Simulation summary

a free-standing (110) film of 4 cation layers cut from rutile (P42/mnm) TiO2, 2×1 cell, with 1 × (3 O replaced by 2 N) on each face per 38 Å² cell / r2SCAN on r2SCAN+rVV10 geometries (remark: not checked against measurements; these methods wrongly put other TiO2 phases below rutile) / E_rel (ref. bulk P42/mnm rutile + free NH3 + free H2O, T = 0 K): 789.7 meV per cation